DFT results

According to HSEsol, InIBr₂ (C2/m) has an E_form of -0.84 eV atom⁻¹.

At the PBE level, NiCo₂Mn₃P₃ (Amm2) shows an E_form of -0.59 eV atom⁻¹.

According to r2SCAN, NbNaSe₂ (P6₃/mmc) has an E_form of -1.20 eV atom⁻¹.

At the PBE level, NiSc₄As (I422) shows an E_form of -0.59 eV atom⁻¹.

In the lab, KAs (P212121) shows a formation enthalpy of -102.9 kJ/mol (298 K). At the r2SCAN level, KAs (P2₁2₁2₁) shows an E_form of -0.59 eV atom⁻¹.

According to PBE, BaSnPo2 (R-3m) has an E_form of -0.81 eV atom⁻¹.

According to r2SCAN, MoNbSr₂O₆ (I4/m) has an E_form of -2.92 eV atom⁻¹.

At the r2SCAN level, Pd₃SrH (P4mm) shows an E_form of -0.40 eV atom⁻¹.

According to r2SCAN, Sn₂PI (R3̄m) has an E_form of -0.11 eV atom⁻¹.

According to PBE, SnCoRh₂ (I4/mmm) has an E_form of -0.19 eV atom⁻¹.

At the r2SCAN level, Sr₃H₅ (P6₃/mcm) (no spin) shows an E_form of -0.54 eV atom⁻¹.

When TiMnO3 (pyrophanite, R-3) is measured, the formation enthalpy is -1358.6 kJ/mol (298.15 K). According to PBE+U, TiMnO₃-II has an E_form of -2.86 eV atom⁻¹.

At the r2SCAN level, AuPdRbCl₄ (C2/m) shows an E_form of -1.02 eV atom⁻¹.

At the PBE level, Cr₂ZrH₂ (I4̄) shows an E_form of -0.11 eV atom⁻¹.

At the r2SCAN level, MgAgSb (P4/nmm) shows an E_form of -0.17 eV atom⁻¹.

At the r2SCAN level, ZnAuTi₂ (I4/mmm) shows an E_form of -0.37 eV atom⁻¹.

According to PBE, Ti₃Sb (P6₃/mmc) has an E_form of -0.35 eV atom⁻¹.

According to r2SCAN, SrNiSnH2 (P63/mmc) has an E_form of -0.43 eV atom⁻¹.

According to r2SCAN, GaCs₃Te₃ (P6̄2m) has an E_form of -1.09 eV atom⁻¹.

According to r2SCAN, Mn2NiBe3 (P63/mmc) has an E_form of -0.33 eV atom⁻¹.

According to r2SCAN, BeIrWB₃ (Pmc2₁) has an E_form of -0.20 eV atom⁻¹.

According to PBE, CdNa₂GeS₄ (Pc) has an E_form of -0.80 eV atom⁻¹.

At the PBE level, TmRbO₂ (R3̄m) shows an E_form of -2.73 eV atom⁻¹.

According to r2SCAN+U, Co₂Sr₂O₅ (P4/mbm) has an E_form of -2.06 eV atom⁻¹.

At the r2SCAN+rVV10 level, HgRa₂Ge (Fm3̄m) shows an E_form of -0.54 eV atom⁻¹.

At the HSEsol level, Tl₃BrF₂ (P2₁/m) shows an E_form of -1.41 eV atom⁻¹.

According to optB86b-vdW, PSI₃ (R3m) has an E_form of 0.04 eV atom⁻¹.

At the PBE level, Rb₃BF₆ (Fm3̄m) shows an E_form of -2.54 eV atom⁻¹.

At the r2SCAN level, Cr₅RbTe₂Se₆ (C2/m) shows an E_form of -0.86 eV atom⁻¹.

According to r2SCAN+U, NiFeVO5 (C2/c) has an E_form of -1.86 eV atom⁻¹.

At the PBEsol level, BaRa₂PoO₆ (Fm3̄m) shows an E_form of -2.05 eV atom⁻¹.

According to r2SCAN+U, CrMn₂Mg₂LiO₈ (Cm) has an E_form of -2.40 eV atom⁻¹.